Simulation summary

crystal	symmetry	system	functional	remark	electron effective mass [m_e]
2H-PbI2	-	-3.6% biaxial strain in the (0001) plane	PBEsol+D3(BJ)	-	0.26
GeSi5N8	Pm	-1.5% biaxial strain in the (001) plane	PBEsol	doubtful	0.78